r²SCAN with half a core hole gives an O atom (neighbours Ga at 1.82 Å (which has 4 O), Ga at 1.86 Å (4 O), Ga at 2.13 Å (5 O)) in non-crystalline Ga2O3 (quenched structure 6 without defects, reorganized into a lower-energy form, spectrum broadened by 1 eV, energy scale aligned using the measured ZnO peak) (remark: not checked against measurements; a learned potential made the glass) a cross section at the 1st of 2 maxima in the O K-edge NEXAFS spectrum of 1.17 Mb and an O K-edge XAS intensity at the top of peak 2 of 2 (as a cross section) of 0.94 Mb. r²SCAN with half a core hole gives an O atom (neighbours Ga at 1.91 Å (which has 4 O), In at 2.12 Å (5 O), In at 2.21 Å (5 O), In at 2.31 Å (6 O); 2.32 Å from the defect) at an O vacancy (charge 0; the missing O was bonded to 4 In; nearest metals In at 1.7 Å, In at 1.9 Å, In at 2.3 Å, In at 2.4 Å and Ga at 3.5 Å) in a-InGaO (In:Ga = 2:1) (smeared by 1 eV, energy axis anchored to the peak position measured for ZnO) (remark: not checked against measurements; a learned potential made the glass; it may ionize in a larger cell) a cross section at the 1st of 3 maxima in the O K-edge NEXAFS spectrum of 0.98 Mb, an O K-edge XAS intensity at the top of peak 2 of 3 (as a cross section) of 0.96 Mb and a maximum cross-section of the 3rd of 3 peaks in the O K-edge absorption spectrum of 0.48 Mb. r²SCAN with a full core hole predicts that an O atom (neighbours In at 2.10 Å (which has 5 O), In at 2.13 Å (6 O), Zn at 2.14 Å (5 O), In at 2.18 Å (5 O)) in amorphous In-Zn oxide (In:Zn = 5:1) (defect-free, quenched sample 7, 1 eV broadening, energy scale calibrated to ZnO's measured peak) (remark: not checked against measurements; a learned potential made the glass) has a cross section at the 1st of 4 maxima in the O K-edge NEXAFS spectrum of 0.94 Mb, an O K-edge XAS intensity at the top of peak 2 of 4 (as a cross section) of 0.83 Mb, a maximum cross-section of the 3rd of 4 peaks in the O K-edge absorption spectrum of 0.73 Mb and a σ_abs at the 4th of 4 O K-edge maxima of 0.46 Mb. r²SCAN with half a core hole predicts that an O atom (neighbours Ga at 1.84 Å (which has 4 O), Ga at 1.88 Å (4 O), Ga at 1.98 Å (5 O), In at 2.53 Å (6 O); 2.4 Å from the defect) at an O vacancy (charge +2; the missing O was bonded to 1 In, 2 Ga and 1 Zn; nearest metals In at 2.1 Å, Zn at 2.3 Å, Ga at 2.4 Å, Ga at 2.4 Å and In at 2.8 Å) in amorphous In-Ga-Zn oxide (In:Ga:Zn = 1:3:2) (1 eV broadening, energy scale calibrated to ZnO's measured peak) (remark: not checked against measurements; a learned potential made the glass) has a cross section at the 1st of 3 maxima in the O K-edge NEXAFS spectrum of 1.27 Mb, an O K-edge XAS intensity at the top of peak 2 of 3 (as a cross section) of 1.29 Mb and a maximum cross-section of the 3rd of 3 peaks in the O K-edge absorption spectrum of 0.81 Mb. LAK with a full core hole on r²SCAN geometries gives an O atom (neighbours In at 2.12 Å (which has 5 O), In at 2.19 Å (6 O), In at 2.20 Å (6 O), In at 2.24 Å (6 O)) in amorphous In-Ga-Zn oxide (In:Ga:Zn = 2:1:1) (defect-free, quenched sample 8, 1 eV broadening, energy scale calibrated to ZnO's measured peak) (remark: not checked against measurements; a learned potential made the glass) a cross section at the 1st of 2 maxima in the O K-edge NEXAFS spectrum of 1.28 Mb and an O K-edge XAS intensity at the top of peak 2 of 2 (as a cross section) of 0.81 Mb. r²SCAN with half a core hole predicts that an O atom (neighbours Ga at 1.81 Å (which has 4 O), Ga at 1.85 Å (4 O), Zn at 1.96 Å (4 O)) in non-crystalline In–Ga–Zn oxide with [In]:[Ga]:[Zn] = 3:2:1 (pristine, quenched model 7, 1 eV broadening, energies calibrated against the measured ZnO peak) (remark: not checked against measurements; a learned potential made the glass) has an absorption cross-section at the only O K-edge peak of 1.27 Mb. r²SCAN with a full core hole predicts that an O atom (neighbours Ga at 1.83 Å (which has 4 O), Ga at 1.88 Å (4 O), Zn at 1.97 Å (5 O)) in a-GaZnO (Ga:Zn = 1:1) (pristine, quenched model 7, 1 eV broadening, energies calibrated against the measured ZnO peak) (remark: not checked against measurements; a learned potential made the glass) has a cross section at the 1st of 3 maxima in the O K-edge NEXAFS spectrum of 1.33 Mb, an O K-edge XAS intensity at the top of peak 2 of 3 (as a cross section) of 0.94 Mb and a maximum cross-section of the 3rd of 3 peaks in the O K-edge absorption spectrum of 0.48 Mb. r²SCAN with half a core hole predicts that an O atom (neighbours In at 2.06 Å (which has 4 O), In at 2.07 Å (4 O), In at 2.17 Å (6 O); 2.48 Å from the defect) at an O vacancy (charge +2; the missing O was bonded to 3 In; nearest metals In at 2.1 Å, In at 2.2 Å, In at 2.4 Å, Ga at 3.2 Å and In at 3.3 Å) in non-crystalline InGaZnO4 (smeared by 1 eV, energy axis anchored to the peak position measured for ZnO) (remark: not checked against measurements; a learned potential made the glass) has a cross section at the 1st of 3 maxima in the O K-edge NEXAFS spectrum of 1.06 Mb, an O K-edge XAS intensity at the top of peak 2 of 3 (as a cross section) of 0.83 Mb and a maximum cross-section of the 3rd of 3 peaks in the O K-edge absorption spectrum of 0.61 Mb. LAK with a full core hole on r²SCAN geometries gives an O atom (neighbours Zn at 1.92 Å (which has 3 O), Zn at 1.98 Å (4 O), Zn at 1.99 Å (4 O), Zn at 2.04 Å (4 O)) in a-GaZnO (Ga:Zn = 1:2) (pristine, quenched model 7, 1 eV broadening, energies calibrated against the measured ZnO peak) (remark: not checked against measurements; a learned potential made the glass) a cross section at the 1st of 3 maxima in the O K-edge NEXAFS spectrum of 1.25 Mb, an O K-edge XAS intensity at the top of peak 2 of 3 (as a cross section) of 0.53 Mb and a maximum cross-section of the 3rd of 3 peaks in the O K-edge absorption spectrum of 0.55 Mb. r²SCAN with a full core hole predicts that an O atom (neighbours Ga at 1.84 Å (which has 4 O), Ga at 1.97 Å (4 O), In at 2.20 Å (5 O), In at 2.29 Å (6 O)) in amorphous In-Ga-Zn oxide (In:Ga:Zn = 2:3:1) (defect-free, quenched sample 6, 1 eV broadening, energy scale calibrated to ZnO's measured peak) (remark: not checked against measurements; a learned potential made the glass) has a cross section at the 1st of 3 maxima in the O K-edge NEXAFS spectrum of 1.27 Mb, an O K-edge XAS intensity at the top of peak 2 of 3 (as a cross section) of 1.18 Mb and a maximum cross-section of the 3rd of 3 peaks in the O K-edge absorption spectrum of 0.41 Mb. r²SCAN with a full core hole predicts that an O atom (neighbours Ga at 1.87 Å (which has 4 O), Zn at 1.96 Å (4 O), Zn at 2.04 Å (5 O), Zn at 2.08 Å (4 O)) in non-crystalline In–Ga–Zn oxide with [In]:[Ga]:[Zn] = 5:1:3 (pristine, quenched model 5, 1 eV broadening, energies calibrated against the measured ZnO peak) (remark: not checked against measurements; a learned potential made the glass) has a cross section at the 1st of 2 maxima in the O K-edge NEXAFS spectrum of 1.66 Mb and an O K-edge XAS intensity at the top of peak 2 of 2 (as a cross section) of 0.45 Mb. r²SCAN with half a core hole predicts that an O atom (neighbours In at 2.06 Å (which has 6 O), In at 2.08 Å (5 O), Zn at 2.09 Å (5 O), Zn at 2.20 Å (5 O)) in amorphous In-Ga-Zn oxide (In:Ga:Zn = 2:1:2) (defect-free, quenched sample 5, 1 eV broadening, energy scale calibrated to ZnO's measured peak) (remark: not checked against measurements; a learned potential made the glass) has a cross section at the 1st of 4 maxima in the O K-edge NEXAFS spectrum of 0.95 Mb, an O K-edge XAS intensity at the top of peak 2 of 4 (as a cross section) of 0.82 Mb, a maximum cross-section of the 3rd of 4 peaks in the O K-edge absorption spectrum of 0.85 Mb and a σ_abs at the 4th of 4 O K-edge maxima of 0.38 Mb.